Calculated properties

We ran PBEsol on HSE06 geometries on a nearest-neighbor Si(Ga)–Te(P) pair in zinc-blende GaP (F-43m, cubic) (charge +1, spin 1/2, about C3v symmetry, nucleus: Ga with 4 P at 2.35 to 2.37 Å, 3.35 Å from the atom with the most spin, mean of 3 alike) (remark: this charge is never the stable one) and found that its net spin within the atom's Voronoi cell is 0.023 electrons.
We ran PBEsol on polar o-ZrO2 with 6.25% of the cations replaced by Ba and 3.12% of the O sites left vacant as compensation (film orientation (001), biaxial strain 0%, one Zr30Ba2O62 SQS, switching path: uniform, via Pbcm, oxygen through the cation planes) (remark: not checked against measurements) and found that its polarization switching barrier is 117.4 meV per formula unit, its end-point energy difference of the switching path (final minus initial) at fixed dopant arrangement is 0.1 meV per formula unit and its half the switched polarization along c is 60.3 μC/cm2.
When ordered Mo-for-Cu substitution (1 per 16 Cu sites) in Cu (Fm-3m, cubic) (Cu15Mo (neutral, Im-3m), loaded in tension along [110] with the transverse and shear stresses relaxed) is calculated with r2SCAN (remark: run without spin, though a magnetic state lies lower at the highest stress), the lateral strain ε_lat parallel to [001] at 1% axial extension is -0.9 %, the lateral strain ε_lat parallel to [001] at 2.5% axial extension is -2.3 %, the lateral strain ε_lat parallel to [001] at 5% axial extension is -4.8 %, the lateral strain ε_lat parallel to [001] at 6.2% axial extension is -6.2 %, the lateral strain ε_lat parallel to [001] at 6.9% axial extension is -7.1 % and the lateral strain ε_lat parallel to [001] at 7.5% axial extension is -7.9 %.
When V_Ga near the interface of Al2SiO5 with the (0001) face of GaN (interface 1: Ga-polar GaN(0001) against Al2SiO5, site 6.1 Å into GaN with 4 N neighbours) is calculated with HSE06 (remark: one site in one model; a metastable level; a broken-symmetry spin state; this method missed its lab check), the vertical charge transition level above the GaN VBM (charge +1 → 0) is 1.09 eV, the reorganisation energy released in charge state 0 after vertical charge transition from +1 is 0.41 eV, the vertical charge transition level above the GaN VBM (charge 0 → +1) is 0.16 eV, the reorganisation energy released in charge state +1 after vertical charge transition from 0 is 0.53 eV and the 1D configuration coordinate offset ΔQ, charge states +1/0 is 1.9 amu^½ Å.
When the band of the bend of OH bonded to Ga and In (the lower in wavenumber of 2 such; one mode per cell) at the reacting site after the step O-H* + HfCl4 → O-HfCl3* + HCl on amorphous InGaZnO4 with 6.9 OH per nm² (1.2 nm² cell) is calculated with PBEsol (remark: such values missed their lab check in r2SCAN+rVV10; one small patch, and a learned potential made the glass; the product may have lower forms), the harmonic normal-mode frequency is 894 cm⁻¹.
When a Si dangling bond (backed by two Si and one Ge, a model of the Pb1 centre) near the interface of SiO2 on strained Si0.5Ge0.5(001), lattice-matched in-plane to Si (1.0 Å into the Si0.5Ge0.5 from interface 1, total charge 0, reaction: Si-H → H in one of that atom's back bonds) is calculated with r2SCAN (remark: one path at one site in one model; the same calculation in HSE06 missed its lab check), the ETS − EIS is 1.88 eV.
We ran r2SCAN on an O atom (bonded to 4 In; 3.71 Å from the defect) at an O vacancy with one H 3.2 Å away (charge -1; as H on metal; the missing O was bonded to 1 In, 1 Ga and 1 Zn; the metals nearest to the vacant site are In at 1.7 Å, In at 2.0 Å, In at 2.3 Å, Zn at 2.3 Å and Zn at 3.7 Å) in amorphous phase of In-Ga-Zn-O with 5:1:6 cation stoichiometry (remark: such values missed their lab check; a learned potential made the glass; the structure isn't a minimum in HSE06; metals trap two of the electrons, and in HSE06 such forms are almost never as stable as charge +1) and found that its ¹⁷O C_Q is -2.47 MHz and its EFG tensor asymmetry is 0.30.
When the reaction Si-O + HBr → Si-Br + H-O of one molecule with one Si-O bond in amorphous SiO2 with one OH group per six Si atoms (Si36O75H6 model) (attack on the Si of an SiO4 unit at one 1.63 Å bond chosen for a low saddle point, leaving O shared by 2 Si with a bridging angle of 136°) is calculated with transition-state theory on r2SCAN+rVV10 (remark: not checked against measurements; the glass is a bond-switching model; rough, as the saddle's unstable mode wasn't resolved; no tunnelling or back reaction), the log₁₀(k0/s⁻¹) at 25 °C, with the zero-point term absorbed into the prefactor k0 is 11.8, the common logarithm of the rate constant in s⁻¹ at T = 400 °C, given a molecule neighboring the bond is 4.9, the decadic logarithm of the rate in s⁻¹, normalised per bond, with the dissolved molecules in equilibrium with 1 bar of gas at 400 °C is -0.6, the log₁₀(k0/s⁻¹) at 400 °C, with the zero-point term absorbed into the prefactor k0 is 11.8, the common logarithm of the rate constant in s⁻¹ at T = 900 °C, given a molecule neighboring the bond is 7.8 and the decadic logarithm of the rate in s⁻¹, normalised per bond, with the dissolved molecules in equilibrium with 1 bar of gas at 900 °C is 1.8.
We ran optB88-vdW//rev-vdW-DF2 on Si3H8(ads) → SiH3SiH2SiH2(ads) + H(ads) on acac-precovered (1.9 nm⁻²) Ni/Si-terminated NiSi(111) (1.54 nm² cell, acac: acetylacetonate) (remark: not checked against measurements; an adsorbed state may be short-lived) and found that its ΔEr (each adsorbed species calculated separately) is -1.02 eV.
We ran rev-vdW-DF2 on the elementary step Ta(CH3)(NH)Cl2(ad) → Ta(NH)Cl2(ad) + CH3(ad) on ε-TaN(10-11) terminated by N atoms (remark: the barrier may be far too high, as the path may not begin at the reactant's lowest pose; DFT didn't follow the whole path) and found that its Ta-C bond length in the transition state (breaking bond) is 2.94 angstrom, its rigid-slab imaginary frequency at the first-order saddle point, given as a positive number is 106 cm⁻¹, its q_ads(TS), net Bader charge is -0.73 e and its ZPE difference between transition state and initial state is -0.04 eV.
We ran DD-PBE0 on HSE06 geometries on a nearest-neighbor Ba(Hf)–Ti(Hf) pair in baddeleyite-type HfO2 (charge -1, spin 1/2, about C1 symmetry, nucleus: O with 1 Ti at 1.85 Å, 1 O at 2.04 Å, 1 Hf at 2.12 Å and 1 Ba at 2.51 Å, 2.04 Å from the atom with the most spin) (remark: this charge is never the stable one) and found that its Fermi contact hyperfine coupling a_iso of ¹⁷O is -72.0 MHz, its electron–nuclear dipolar coupling constant T for ¹⁷O (A∥ = A_iso + 2T) is -59.2 MHz, its eQV_zz/h at the ¹⁷O nucleus is -4.83 MHz and its net spin within the atom's Voronoi cell is 0.359 electrons.
We ran r2SCAN on a nearest-neighbor Al(Zr)–La(Zr) pair in HfZrO4 (Pc, monoclinic) (ordered alloy, lowest-energy configuration for each charge state) (remark: not checked against measurements) and found that its algebraically smallest eigenvalue of Pij, the elastic dipole tensor, in the -2 charge state with EF at the valence-band edge (positive if the crystal expands) is 2.0 eV, its middle eigenvalue of the elastic dipole tensor, charge state -2, EF at the valence band maximum (positive for lattice expansion) is 12.4 eV and its maximum principal elastic dipole, charge -2, EF − E_VBM = 0 (positive for expansion) is 22.3 eV.
When non-centrosymmetric orthorhombic Pca21 HfO2 with Se on 3.12% of the anion positions (Hf32O62Se2 cell relaxed to zero stress, P reversal in 32 f.u., lowest-energy path obtained with no constraints imposed) is calculated with LDA (remark: not checked against measurements; the path passes a structure below both polar states), the polarization switching barrier is 29.3 meV per formula unit.
When cyclo[CH2CH2CH2CH2CH2CH2]* → cyclo[CH2CH2CH2CH2CH2CH]* + H* on the Si/Ti-terminated C54-TiSi2(131) surface (axes a < b < c) is calculated with r2SCAN+rVV10//rev-vdW-DF2 (remark: the same calculation in rev-vdW-DF2 missed its lab check), the Ea from the adsorbed reactant is 0.97 eV and the transition-state energy referenced to the vapor-phase reactant is 0.10 eV.
When La on C's site in 4H-SiC (P63mc) (4H polytype, hexagonal (h) C site, charge +2, 1 unpaired electron, La relaxed off the site, no free-carrier scattering, 1e20 defects/cm³) is calculated with r2SCAN + T-matrix and Boltzmann transport (remark: this method missed its lab check on dopants that give free carriers; the defect's scattering is probably a little low; leaves out scattering by the defect's spin or reorientation), the average phonon-defect scattering rate at 2 THz due to force-constant changes only is 0.44 ns⁻¹, the average phonon-defect scattering rate at 3 THz due to force-constant changes only is 2.6 ns⁻¹, the average phonon-defect scattering rate at 4 THz due to force-constant changes only is 11 ns⁻¹, the average phonon-defect scattering rate at 6 THz due to force-constant changes only is 170 ns⁻¹, the average phonon-defect scattering rate at 8 THz due to force-constant changes only is 230 ns⁻¹ and the average phonon-defect scattering rate at 12 THz due to force-constant changes only is 180 ns⁻¹.
When the reaction SiF3(SiH3) + HOCl → HCl + SiF3(OSiH3) in aqueous solution (undissociated species, c = 1 mol/L, pure H2O as implicit solvent only) is calculated with DLPNO-CCSD(T)/CBS//B3LYP-D4 plus ωB97M-V/SMD solvation (remark: checked against only a few measurements), the Gibbs free energy change for the reaction at 25 °C is -457.4 kJ/mol.
We ran DD-r2SCAN on Co on In's site in bixbyite In2O3 (Ia-3) (on the In site with 6 O neighbours at a mean 2.18 Å, net spin 4 μB at charge 0 and 3 μB at charge -1) (remark: such values missed their lab check) and found that its energy released on relaxing charge state 0 from the equilibrium geometry of charge state -1 to its own is 0.93 eV, its Huang–Rhys factor on the q = 0 potential energy surface, starting from the q = -1 structure is 17, its effective phonon frequency ħΩ for charge state 0 in the 0/-1 configuration coordinate diagram is 51 meV, its energy released on relaxing charge state -1 from the equilibrium geometry of charge state 0 to its own is 0.94 eV, its Huang–Rhys factor on the q = -1 potential energy surface, starting from the q = 0 structure is 19 and its effective phonon frequency ħΩ for charge state -1 in the 0/-1 configuration coordinate diagram is 46 meV.
We ran rev-vdW-DF2 on the reaction SiH4* → SiH3* + H* on Si-terminated TaSi2(10-12) precovered with 11.8 Si per nm² (1.53 nm² cell) (remark: not checked against measurements) and found that its ΔEr (each adsorbed species calculated separately) is -1.09 eV.
When the B(O) defect in zincite (ZnO) (q = +3, B relaxed off-site to a vacancy–interstitial-like geometry, no electron–phonon scattering, defect density 1e20 cm⁻³) is calculated with PBEsol (partly with r2SCAN force constants) + T-matrix and Boltzmann transport (remark: the same calculation in r2SCAN missed its lab check on dopants that give free carriers; from a small supercell, whose images affect the defect strongly; the force constants are rough), the mean inverse phonon lifetime at 1.5 THz from the defect mass difference alone is 0.0052 ns⁻¹, the mean inverse phonon lifetime at 2 THz from the defect mass difference alone is 0.016 ns⁻¹, the mean inverse phonon lifetime at 3 THz from the defect mass difference alone is 0.12 ns⁻¹ and the mean inverse phonon lifetime at 4 THz from the defect mass difference alone is 0.11 ns⁻¹.
When the N(Se) defect in 2H-WSe2 (P63/mmc, hexagonal) (net magnetization 1 μB (q = 0), 0 μB (q = -1)) is calculated with HSE06 (remark: from an extrapolated curve; such barriers missed their lab check, and real ones can be far lower), the classical hole trapping barrier from configuration-coordinate potential energy curves, defect charge -1 before capture is 1.18 eV.
We ran r2SCAN+rVV10 on the ligand transfer F* + SiCl(CH3)3 → Cl* + SiF(CH3)3, which hands Cl to a top Al atom (originally bonded to 6 F) on 6-coordinate surface site on α-AlF3(01-12) (1.92 nm² supercell) (remark: not checked against measurements) and found that its initial-state adsorption energy E_ads (negative values indicate binding) is -1.15 eV, its reaction energy from the separated reactants to the adsorbed products, before desorption is -0.79 eV and its reaction energy from the separated reactants to the separated products, in the surface's lowest form found is -0.04 eV.
When a C atom (bonded to 3 H and C; one of 2 alike) of intact adsorbed iPrOH on buckled-dimer Si0.5Ge0.5(100)p(2×2) surface without adsorbates (at a coverage of 0.82/nm²) is calculated with PBEsol ΔSCF on r2SCAN+rVV10 geometries (remark: one random arrangement of the alloy), the BE(C 1s) relative to E_vac of the surface prior to adsorption (single-line experimental calibration) is 290.06 eV.
We ran r2SCAN+rVV10 on a gain peak (mostly the antisymmetric C-H stretch of CH3 bonded to Si) in the infrared difference spectrum (after less before, reacting groups only, field normal to the surface, 20 cm-1 line width) of the step N-H* + SiMe3(NMe2) → N-SiMe3* + HNMe2 on GaN(10-10) fully covered with Ga–NH2 and N–H groups (one adsorbate per top-layer Ga or N) (1.0 nm² surface cell) (remark: not checked against measurements; the product may have lower forms) and found that its per-cell gain in infrared absorption intensity, given as that of one equally tall line is 10 km/mol.
When an O atom (of a hydroxyl; neighbours Ga at 2.19 Å (which has 6 O), In at 2.25 Å (5 O), In at 2.31 Å (6 O); H at 0.971 Å; 0.97 Å from the defect) at interstitial H (charge +1; as a hydroxyl; nearest metals Ga at 2.5 Å, In at 2.6 Å, Ga at 2.6 Å, In at 2.6 Å and Ga at 2.7 Å) in amorphous indium gallium oxide with an atomic In:Ga ratio of 1:5 is calculated with LAK ΔSCF on r2SCAN geometries (remark: a learned potential made the glass; without the cell's charged background, about 0.2 eV higher per unit of positive charge), the ΔBE(O 1s) relative to the O mean in the defect-free film is 1.64 eV.
We ran DD-PBE0 + transition-state theory with r2SCAN prefactors on interstitial H in amorphous In-Ga-Zn oxide (In:Ga:Zn = 3:1:1) (mean over samples) (remark: a learned potential made the glass; the activation energy is too high, to judge by measurements) and found that its log D (base 10, D in cm²/s) at 100 °C with EF pinned at the CBM and trapping in the -1 charge state is -18.1.
We ran CCSD(T)//ωB97X-D3(BJ) on the gas-phase ligand-exchange reaction Mo(CH3)3Cl2 + Al(CH3)3 → Mo(CH3)4Cl + Al(CH3)2Cl (remark: not checked against measurements) and found that its heat of reaction ΔH at 298 K is -35.7 kJ/mol.
When the band of the Si-O stretch of OH bonded to Si (mixed with the motion of the slab's own bonds; 2 modes per cell) at the reacting site before the step O-HfI3* + H → O-HfI2* + HI (earlier: HfI4 binds at O-H and loses I as HI) on SiO2(101) (α-cristobalite, 4.9 single silanols/nm²) (1.6 nm² surface cell) is calculated with rev-vdW-DF2, the mean bond length ⟨r⟩ of the stretching bonds is 1.640 angstrom.
When the reaction O-H* + InEt3 → O-InEt2* + C2H6 (first ligand exchange) on hydroxylated rutile SnO2(110), with 4.7 terminal OH and 4.7 bridging OH per nm² (1.29 nm² cell) is calculated with rev-vdW-DF2//r2SCAN+rVV10 (remark: not checked against measurements; charge probably enters the slab's conduction band, so it's sensitive to the k-mesh and method; sensitive to the slab's thickness), the binding energy before reaction (negative if bound) is -0.94 eV.
When a neutral Te atom on Si's site in clean Si(001)-2×1, strained by −3.0% in its plane (2.22 nm² cell) is calculated with r2SCAN+rVV10 (remark: this method missed its lab check; may include the trapping of the dopant's carrier), the E(layer 2) − E(layer 9) is -1.49 eV, the segregation energy from layer 9 to layer 3 (between dimer rows), negative if favorable is -0.71 eV, the segregation energy from the ninth to the fourth atomic layer (between the dimer rows), negative if favourable is -0.52 eV and the energy of the atom in the sixth layer relative to the ninth layer is -0.21 eV.
We ran PBEsol ΔSCF on HSE06 geometries on an O atom (bonded to 1 Si at 1.70 Å and 2 Al at 1.85 to 1.94 Å; 4.7 Å from the defect's centre; 0.8 Å into the amorphous Al2O3 from the interface) at an O vacancy (charge +2; 2.6 Å into the amorphous Al2O3 from the interface) in a stack of bilayer of a-Al2O3 on top of a-SiO2 (remark: atoms' shifts narrowly missed their lab check; one small model of the interface) and found that its O 1s chemical shift from the average binding energy in the bulk-like region of the amorphous Al2O3 in the absence of the defect is 2.23 eV, its initial-state component of the O 1s binding-energy shift, referenced to the average peak position inside the pristine a-Al2O3 is 2.19 eV and its final-state contribution to the O 1s core-level shift relative to the mean line inside defect-free amorphous Al2O3 is 0.04 eV.
When an O vacancy with added 2 F (charge 0; 0.7 Å into the orthorhombic Hf0.5Zr0.5O2 from the interface; nearest its centre are F at 0.9 Å, F at 1.4 Å and Zr at 1.8 Å) in a stack of orthorhombic Hf0.5Zr0.5O2(100) on amorphous SiO2 is calculated with PBEsol on HSE06 geometries (remark: atoms' shifts narrowly missed their lab check; one small model of the interface; the alloy is an ordered stand-in), the defect-induced initial-state O 1s binding-energy shift for one atom 2.9 Å from the defect center (higher-valued of 2 site types at that distance) is 0.01 eV, the defect-induced initial-state O 1s core-level shift for one atom 3.0 Å from the defect center is 0.22 eV, the defect-induced initial-state O 1s core-level shift for one atom 3.1 Å from the defect center is 0.36 eV, the defect-induced O 1s XPS binding energy shift in the initial-state approximation, averaged over the 3 atoms forming the lower-valued of 2 sets located 3.3 Å from the center of the defect is -0.05 eV, the defect-induced initial-state O 1s binding-energy shift for one atom 3.3 Å from the defect center (higher-valued of 2 site types at that distance) is 0.03 eV and the initial-state Si 2p BE shift due to the defect for the atom with the lower of 2 distinct values 3.4 Å from its center is -0.31 eV.
We ran PBEsol on rescaled r2SCAN geometries on a free-standing [100] nanowire (d = 1.34 nm) of Os2Al3 (I4/mmm, tetragonal) (32 atoms/cell, cell formula Al19Os13, 300 K, I ∥ wire axis) (remark: not checked against measurements; functionals differ widely on its moments; its moments gain little, and may vanish with more k-points) and found that its ballistic conductance G with a rigid -0.2 eV shift of the Fermi level is 12.3 G₀, its ballistic conductance G with a rigid -0.1 eV shift of the Fermi level is 11.8 G₀, its ballistic conductance G with a rigid +0.1 eV shift of the Fermi level is 11.6 G₀ and its ballistic conductance G with a rigid +0.2 eV shift of the Fermi level is 12.9 G₀.